Calculated properties

Formula & Space group & Method & Remark & Calculated band gap [eV] \\
\hline
rhombohedral IrBiSr2O6 & R-3 & r²SCAN & without spin-orbit coupling & 0.17 \\